Calculations on gaseous RhCp(vtms) (name: (cyclopentadienyl)(vinyltrimethylsilane)rhodium) with ωB97X-D3(BJ) yield a q_Hirshfeld(Rh) of 0.31 e, a net Hirshfeld charge on the C₅H₅ ligand of -0.11 e and a Hirshfeld charge on the vinyltrimethylsilane ligand of -0.20 e.